Computed values

SOGGA predicts that GaNbO$_4$ (space group P1) (remark: doubtful: it includes the strain energy of another functional's geometry) has a formation energy of -2.33 eV/atom.